According to phonons alone in r2SCAN, at 300 K, Zr2AlN MAX phase has a mean free path of conduction electrons at 300 K with the r2SCAN meta-GGA of 7.1 nm.
At the phonons alone in r2SCAN, at 300 K level, Zr3CoSi3 [Cmcm] shows a mean free path of conduction electrons at 300 K with the r2SCAN meta-GGA of 11.9 nm.
At the phonons alone in r2SCAN, at 300 K level, ErTmAu2 [Fm-3m] shows a mean free path of conduction electrons at 300 K with the r2SCAN meta-GGA of 5.3 nm.
At the phonons alone in r2SCAN, at 300 K level, HfTaC2 [R-3m] shows a mean free path of conduction electrons at 300 K with the r2SCAN meta-GGA of 6.4 nm.
At the phonons alone in r2SCAN, at 300 K level, α-Rh2As shows a mean free path of conduction electrons at 300 K with the r2SCAN meta-GGA of 23.2 nm.
According to phonons alone in r2SCAN, at 300 K, ScAu2 [I4/mmm] has a mean free path of conduction electrons at 300 K with the r2SCAN meta-GGA of 16.7 nm.